Calculated properties

HSE run on Sr4In2Au6Sn7Ge (I-42m) (remark: doubtful: the cell and its end members may not have kept one structure) finished: mixing enthalpy with respect to P-4m2 Sr2InAu3Sn4 and P-4m2 Sr2InAu3Ge4 = 10.16 meV atom⁻¹